1. Bi2 Nb2 O1 (space group I4/mmm): r2SCAN+rVV10 shear elastic modulus 37 GPa, Young's modulus (Y) 92 GPa
2. B3 C1 N2 Rb2 Sr1 (space group P1): r2SCAN+rVV10 shear elastic modulus 23 GPa, Young's modulus (Y) 57 GPa
3. C14 Ge2 Hf21 Sb12 Tl1 (space group R$\bar{3}$): DFT-r2SCAN shear elastic modulus 30 GPa, Young's modulus (Y) 73 GPa
4. ordered In$_{0.5}$Al$_{0.5}$Sb (space group Pna2$_1$): r2SCAN+rVV10 shear elastic modulus 27 GPa, Young's modulus (Y) 68 GPa
5. Ga1 Sc2 Te1 (space group Cmcm): DFT-r2SCAN shear elastic modulus 43 GPa, Young's modulus (Y) 107 GPa
6. Be1 O6 V2 (space group I4$_1$/acd): DFT-PBEsol shear elastic modulus 16 GPa, Young's modulus (Y) 45 GPa
7. CdIn2Zr2S8 (space group Imm2): r2SCAN+rVV10 shear elastic modulus 22 GPa, Young's modulus (Y) 59 GPa
8. Ba1 N2 Sn2 Tl1 (space group P$\bar{3}$m1): r2SCAN+rVV10 shear elastic modulus 18 GPa, Young's modulus (Y) 48 GPa
9. Sr16AuTi6TaO32 (space group P4/mmm): DFT-r2SCAN shear elastic modulus 69 GPa, Young's modulus (Y) 177 GPa
10. Cu1 Ga1 (space group P6$_3$/mmc): r2SCAN+rVV10 shear elastic modulus 40 GPa, Young's modulus (Y) 107 GPa
11. Mg21 O20 (space group Pmmm): DFT-r2SCAN shear elastic modulus 53 GPa, Young's modulus (Y) 127 GPa
12. B2 Pd3 Pt1 (space group P2$_1$): DFT-r2SCAN shear elastic modulus 47 GPa, Young's modulus (Y) 132 GPa
13. Co2SiB2 (space group Cmmm): DFT-r2SCAN shear elastic modulus 79 GPa, Young's modulus (Y) 217 GPa
14. GeSe (space group Cmcm): r2SCAN+rVV10 shear elastic modulus 18 GPa, Young's modulus (Y) 46 GPa
15. Pd1 Ta6 Te1 (space group Cmcm): DFT-PBEsol shear elastic modulus 34 GPa, Young's modulus (Y) 96 GPa
16. Ag2 Ba1 S4 Sn1 (space group I222): r2SCAN+rVV10 shear elastic modulus 18 GPa, Young's modulus (Y) 46 GPa